Simulation summary

According to PET-MAD-S 1.6 (machine-learned potential), LiMgPtP (space group F-43m, #216) has a shear modulus (Hill average) of 5.72 GPa, a Young's modulus (Hill average) of 16.81 GPa, an elastic constant C11 of 94.85 GPa, an elastic constant C12 of 90.34 GPa, an elastic constant C44 of 10.47 GPa and a Poisson's ratio (Hill average) of 0.469. According to PET-OMAD-S (machine-learned potential), KGaAsH (space group P3m1, #156) has a shear modulus (Hill average) of 26.54 GPa, a Young's modulus (Hill average) of 62.80 GPa, an elastic constant C11 of 86.83 GPa, an elastic constant C12 of 22.68 GPa, an elastic constant C13 of 11.83 GPa and an elastic constant C33 of 47.08 GPa. At the SevenNet-l3i5 (machine-learned potential) level, SrCaAuGa (space group R3m) shows a shear modulus (Hill average) of 9.49 GPa, a Young's modulus (Hill average) of 25.62 GPa, an elastic constant C11 of 69.77 GPa, an elastic constant C12 of 37.96 GPa, an elastic constant C13 of 15.89 GPa and an elastic constant C33 of 24.71 GPa. According to PET-MAD-S 1.6 (machine-learned potential), GaAl3Sb2As2 (space group Pmm2) has a shear modulus (Hill average) of 33.43 GPa, a Young's modulus (Hill average) of 84.13 GPa, a highest zone-centre vibration of the computed cell of 349.9 cm⁻¹, an energy of mixing from GaAl3As4 and GaAl3Sb4 in the Pmm2 structure of 33.27 meV/atom, a Poisson's ratio (Hill average) of 0.258 and a Vickers hardness (empirical estimate) of 5.049 GPa. At the PET-OMat-S (machine-learned potential) level, FeAuBi3 (space group P2_1/m, #11) shows a shear modulus (Hill average) of 14.90 GPa, a Young's modulus (Hill average) of 40.44 GPa, a Poisson's ratio (Hill average) of 0.356, a longitudinal speed of sound in a polycrystal of 2.424 km/s, a transverse speed of sound in a polycrystal of 1.145 km/s and an elastic Debye temperature of 130.0 K. According to GGA-PBEsol, Cu2AlGaO4 (space group P-6m2, #187) (2/2 superlattice) has a shear modulus (Hill average) of 70.47 GPa, a Young's modulus (Hill average) of 186.3 GPa, a Poisson's ratio (Hill average) of 0.322, a longitudinal speed of sound in a polycrystal of 6.840 km/s, a transverse speed of sound in a polycrystal of 3.508 km/s and an elastic Debye temperature of 535.4 K. At the HSE level, TiOs2Pb (space group Fm-3m, #225) shows a shear modulus (Hill average) of 117.8 GPa, a Young's modulus (Hill average) of 304.9 GPa, an elastic constant C11 of 394.2 GPa, an elastic constant C12 of 174.0 GPa, an elastic constant C44 of 123.1 GPa and a Poisson's ratio (Hill average) of 0.295. At the GFN1-xTB (tight binding) level, Ga6NP4As (space group R3, #146) shows a shear modulus (Hill average) of 37.65 GPa, a Young's modulus (Hill average) of 95.42 GPa, an elastic constant C11 of 123.9 GPa, an elastic constant C12 of 47.62 GPa, an elastic constant C13 of 32.26 GPa and an elastic constant C33 of 143.2 GPa. At the rVV10 level, Sc3HF2Br3I3 (space group Cm, #8) shows a shear modulus (Hill average) of 13.95 GPa, a Young's modulus (Hill average) of 36.83 GPa, a highest zone-centre vibration of the computed cell of 920.4 cm⁻¹, an energy of mixing from ScHBrI and ScFBrI in the R3m structure of -3.035 meV/atom and a Poisson's ratio (Hill average) of 0.320. According to GGA-PBEsol, Mg6TeS5 (space group P31m) has a shear modulus (Hill average) of 16.27 GPa, a Young's modulus (Hill average) of 44.32 GPa, a highest zone-centre vibration of the computed cell of 357.0 cm⁻¹, an energy of mixing from MgTe and MgS in the P63mc structure of 14.89 meV/atom, a Poisson's ratio (Hill average) of 0.362 and a longitudinal speed of sound in a polycrystal of 5.482 km/s. According to DFT-LDA, Cu2TlGaSe4 (space group I-42m, #121) has a shear modulus (Hill average) of 24.52 GPa, a Young's modulus (Hill average) of 65.68 GPa, an elastic constant C11 of 88.37 GPa, an elastic constant C12 of 57.66 GPa, an elastic constant C13 of 58.69 GPa and an elastic constant C33 of 86.56 GPa. At the PET-MAD-S 1.6 (machine-learned potential) level, RbHg4P2Bi (space group R-3m, #166) shows a shear modulus (Hill average) of 17.59 GPa, a Young's modulus (Hill average) of 45.68 GPa, an elastic constant C11 of 76.05 GPa, an elastic constant C12 of 36.59 GPa, an elastic constant C13 of 17.37 GPa and an elastic constant C33 of 55.33 GPa. According to PET-OMat-S (machine-learned potential), YTi2Rh3 (space group P4/mmm, #123) has a shear modulus (Hill average) of 46.62 GPa, a Young's modulus (Hill average) of 125.8 GPa, an elastic constant C11 of 191.8 GPa, an elastic constant C12 of 108.5 GPa, an elastic constant C13 of 108.2 GPa and an elastic constant C33 of 224.2 GPa. According to PET-MAD-S 1.6 (machine-learned potential), LaAg5F8 (space group I-4m2, #119) has a shear modulus (Hill average) of 7.66 GPa, a Young's modulus (Hill average) of 22.17 GPa, an elastic constant C11 of 79.38 GPa, an elastic constant C12 of 54.12 GPa, an elastic constant C13 of 64.89 GPa and an elastic constant C33 of 118.2 GPa. At the PET-OMAD-S (machine-learned potential) level, ordered Hf0.5Zr2.5As4 (space group I-4, #82) shows a shear modulus (Hill average) of 61.11 GPa, a Young's modulus (Hill average) of 157.1 GPa, a highest zone-centre vibration of the computed cell of 216.1 cm⁻¹, an energy of mixing from Hf3As4 and Zr3As4 in the I-43d structure of 0.223 meV/atom, a Poisson's ratio (Hill average) of 0.285 and a longitudinal speed of sound in a polycrystal of 5.117 km/s. According to HSE, CuAl5O8 (space group F-43m) has a shear modulus (Hill average) of 97.14 GPa, a Young's modulus (Hill average) of 252.8 GPa, an elastic constant C11 of 313.4 GPa, an elastic constant C12 of 161.1 GPa, an elastic constant C44 of 114.4 GPa and a highest zone-centre vibration of the computed cell of 829.6 cm⁻¹. According to PET-OMat-S (machine-learned potential), NaAuS (space group Cmcm) has a shear modulus (Hill average) of 7.65 GPa, a Young's modulus (Hill average) of 20.45 GPa, a Poisson's ratio (Hill average) of 0.337, a longitudinal speed of sound in a polycrystal of 2.329 km/s, a transverse speed of sound in a polycrystal of 1.155 km/s and an elastic Debye temperature of 133.2 K. At the GGA-PBEsol level, BaLuO6Cl (space group P312) shows a shear modulus (Hill average) of 33.70 GPa, a Young's modulus (Hill average) of 89.75 GPa, an elastic constant C11 of 183.6 GPa, an elastic constant C12 of 112.1 GPa and an elastic constant C13 of 46.07 GPa. According to PET-OMat-S (machine-learned potential), CsCuC2 (space group P4/mmm, #123) has a shear modulus (Hill average) of 10.89 GPa, a Young's modulus (Hill average) of 28.99 GPa, an elastic constant C11 of 20.47 GPa, an elastic constant C12 of 19.23 GPa, an elastic constant C13 of 2.41 GPa and an elastic constant C33 of 257.2 GPa. At the PET-OMAD-S (machine-learned potential) level, Ag2HgSiTe4 (space group I-42m, #121) shows a shear modulus (Hill average) of 14.03 GPa, a Young's modulus (Hill average) of 38.12 GPa, an elastic constant C11 of 57.05 GPa, an elastic constant C12 of 39.13 GPa, an elastic constant C13 of 38.69 GPa and an elastic constant C33 of 56.38 GPa. At the GGA-PBEsol level, KScIn2I5Cl (space group P1) shows a shear modulus (Hill average) of 2.94 GPa, a Young's modulus (Hill average) of 8.16 GPa, a Poisson's ratio (Hill average) of 0.390, a longitudinal speed of sound in a polycrystal of 2.002 km/s and a transverse speed of sound in a polycrystal of 0.850 km/s. According to MACE-MPA-0 (machine-learned potential), HfRuCuSi2 (space group I-4m2, #119) has a shear modulus (Hill average) of 67.19 GPa, a Young's modulus (Hill average) of 179.8 GPa, an elastic constant C11 of 220.8 GPa, an elastic constant C12 of 145.2 GPa, an elastic constant C13 of 158.2 GPa and an elastic constant C33 of 336.9 GPa. At the PET-OMat-S (machine-learned potential) level, Cd2MgS2Te (space group P3m1) shows a shear modulus (Hill average) of 14.16 GPa, a Young's modulus (Hill average) of 38.41 GPa, an elastic constant C11 of 68.02 GPa, an elastic constant C12 of 33.24 GPa, an elastic constant C13 of 30.32 GPa and an elastic constant C33 of 77.20 GPa. According to EAM (force field), Ta5Mo2 (space group I4/mmm) has a shear modulus (Hill average) of 76.42 GPa, a Young's modulus (Hill average) of 203.9 GPa, an elastic constant C11 of 277.4 GPa, an elastic constant C12 of 167.4 GPa, an elastic constant C13 of 166.6 GPa and an elastic constant C33 of 291.4 GPa.